DFT results

DFT-r2SCAN predicts that B12 H12 Mg1 in R3 has a shear modulus of 12 GPa and a Young's modulus of 30 GPa.
DFT-r2SCAN gives Nb3Se4 in P63/m a shear modulus of 45 GPa and a Young's modulus of 113 GPa.
DFT-r2SCAN predicts that ScMnCo in P4122 has a shear modulus of 42 GPa and a Young's modulus of 111 GPa.
DFT-r2SCAN predicts that CrB-type NbB has a shear modulus of 210 GPa and a Young's modulus of 502 GPa.
r2SCAN+D4 predicts that As1 Ge1 Si4 in R-3m has a shear modulus of 39 GPa and a Young's modulus of 94 GPa.
DFT-r2SCAN predicts that N3 O2 Rb1 Zr4 in R-3m has a shear modulus of 99 GPa and a Young's modulus of 251 GPa.
DFT-r2SCAN gives B2 C1 La1 in Pbam a shear modulus of 109 GPa and a Young's modulus of 266 GPa.
DFT-r2SCAN predicts that O3 Po1 Sr1 in R-3 has a shear modulus of 27 GPa and a Young's modulus of 70 GPa.
DFT-r2SCAN gives Ta3C2N in P63/mmc a shear modulus of 228 GPa and a Young's modulus of 560 GPa.
DFT-r2SCAN gives Al1 Cu2 Ni1 in P4mm a shear modulus of 54 GPa and a Young's modulus of 147 GPa.
DFT-r2SCAN gives C4 Hf3 Sc1 in Pm-3m a shear modulus of 161 GPa and a Young's modulus of 390 GPa.
r2SCAN+rVV10 gives Ag1 Na1 Rb1 Sb1 Se4 in I-4 a shear modulus of 10 GPa and a Young's modulus of 27 GPa.
DFT-PBEsol gives Au4 Ni1 Pd4 Ta1 in Cmmm a shear modulus of 54 GPa and a Young's modulus of 148 GPa.
DFT-PBEsol gives Y2Mg11Si in P4/nmm a shear modulus of 19 GPa and a Young's modulus of 49 GPa.
DFT-r2SCAN gives Hf2GaGe in Pmma a shear modulus of 71 GPa and a Young's modulus of 181 GPa.
DFT-r2SCAN gives TlDy15O23(O2) in P1 a shear modulus of 62 GPa and a Young's modulus of 164 GPa.
r2SCAN+U predicts that Ca7Cu8NiO16 in Amm2 has a shear modulus of 45 GPa and a Young's modulus of 121 GPa.
DFT-r2SCAN predicts that Sb1 Sc2 Se1 in P63/mmc has a shear modulus of 49 GPa and a Young's modulus of 122 GPa.
DFT-r2SCAN gives O3 Sc1 Y1 in P63cm a shear modulus of 76 GPa and a Young's modulus of 197 GPa.
r2SCAN+rVV10 predicts that Ag2 Pt1 in C2/m has a shear modulus of 46 GPa and a Young's modulus of 126 GPa.
DFT-r2SCAN predicts that O16 Sn1 Zr7 in P-1 has a shear modulus of 83 GPa and a Young's modulus of 217 GPa.
DFT-r2SCAN gives Be1 Ga4 Ir6 Zn1 in P4mm a shear modulus of 111 GPa and a Young's modulus of 291 GPa.
DFT-r2SCAN predicts that SrBeSi in P63/mmc has a shear modulus of 50 GPa and a Young's modulus of 117 GPa.
DFT-r2SCAN gives Ca1 O6 Sc4 in Cmcm a shear modulus of 83 GPa and a Young's modulus of 213 GPa.